Computed values

- NbTa5IrPt (space group No. 25), +2% equibiaxial strain in (100), other strain components zero: r2SCAN meta-GGA near-Fermi-level density of states (DOS, window half-width ≈ 0.2 eV) 0.726 states/eV per atom, total energy per atom referenced to zero strain 24.30 meV atom⁻¹, average in-plane stress (tensile positive) 10.91 GPa